Calculated properties

Nd2Ni2In (Cmmm), (010) surface / r²SCAN / N2 adsorption energy ΔE_ads in the molecular state from r2SCAN: -1.31 eV